{"compound": "monoclinic Ag4Ni5", "space_group": "No. 12", "method": "r2SCAN meta-GGA", "enthalpy of formation [eV/atom]": 0.2}